Calculated properties

Formula  Space group  System  Functional  Remark  Strain normal to the (001) plane [%]
Cu₂HgSiSe₄  I4̄, #82  -0.8% biaxial strain in the (001) plane  PBE  doubtful  1.077
HfZrN2  P4/mmm  +2% biaxial strain in the (001) plane  PBEsol  -  -0.655
NaAlSi  P4/nmm, #129  +0.75% biaxial strain in the (001) plane  PBEsol  -  -0.436
SnPbSi2Ge4  I-4  -1% biaxial strain in the (001) plane  r2SCAN  -  0.785